First-principles data

With DFT (PBE), we obtain for orthorhombic LaTaO4 (010) (15.0 Å thin film) an electron affinity (EA) of 2.80 eV.
Calculations on monoclinic ordered InP0.5As0.25Sb0.25 (010) (No. 8) (6.4 Å thin film) with DFT (PBEsol) yield an electron affinity (EA) of 4.60 eV.
With HSE06@PBE, we obtain for orthorhombic bismuth selenide Bi2Se3 (010) (No. 62) (4.1 Å thin film) an electron affinity (EA) of 4.28 eV.
Calculations on a 2D sheet of Janus SnSSe (N = 2 layers) with PBE+D3 (remark: doubtful) yield an electron affinity (EA) of 5.42 eV.
Calculations on trigonal Cd3Se2Te (11-20) (No. 156) (4.5 Å thin film) with HSE06@PBE yield an electron affinity (EA) of 3.55 eV.
Calculations on monoclinic In2AlP2As (010) (No. 8) (8.2 Å thin film) with PBE+D3 yield an electron affinity (EA) of 3.72 eV.
With SCAN, we obtain for the (10-10) surface of wurtzite CdS (P63mc) (14.3 Å film) an electron affinity (EA) of 4.50 eV. Experiment gives CdS (P63mc) an electron affinity of 4.5 eV (approximate value).
Calculations on a (110)-oriented film of magnesium oxide MgO (thickness: approx. 7 Å) with RPBE yield an electron affinity (EA) of 2.57 eV.